Simulation summary

Calculations on Si6P in #62 with r²SCAN yield a crystal density of 2.43 g/cc, an energy relative to competing phases of 97 meV/atom, a cohesive energy Ec of 4.44 eV atom⁻¹ and a density of states at the Fermi energy of 0.26 per eV per atom. Calculations on AgMg2InTe4 in #121 with r2SCAN+rVV10 yield a modulus of elasticity in shear of 13 GPa and a modulus of elasticity in tension of 35 GPa.